Computed values

With r2SCAN ΔSCF on r2SCAN+rVV10 geometries, we obtain for a surface Hf atom (bonded to 3 O and 4 F, and to F of the adsorbate; 2.1 Å below the adsorbate-free surface's top heavy atom) beside intact adsorbed XeF2 on fluorinated monoclinic HfO2(-111), with 18.3 F per nm² (coverage 0.76 per nm²) (remark: its lab check passed, but had no case like this; the surface is metastable, as it has a lower form; a bond of the surface opens; less sure for a transition metal in a compound) a core-level Hf 4f7/2 binding-energy shift (relative to the substrate's own line) of 1.05 eV, an initial-state part of the Hf 4f7/2 shift (relative to the substrate's own line) of 0.79 eV and a final-state (screening) part of the Hf 4f7/2 shift (relative to the substrate's own line) of 0.26 eV.